According to GGA-PBEsol, ErRu2Sn (space group I4/mmm) has a net magnetic moment μ of 0.9 Bohr magnetons per atom.
According to r²SCAN, a (110) film of VMnAl2 (about 12 Å thick, with In for the outermost Al) (remark: doubtful) has a net magnetic moment μ of 0.1 Bohr magnetons per atom.
At the r²SCAN level, a (11-20)-oriented surface of LaRuCo2 (space group R3m) (6.2 Å thick layer) shows a net magnetic moment μ of 1.1 Bohr magnetons per atom.
At the HSE level, a (001)-oriented surface of ZrMnGe (space group I4/mmm) (13.5 Å thick layer) shows a net magnetic moment μ of 1.2 Bohr magnetons per atom.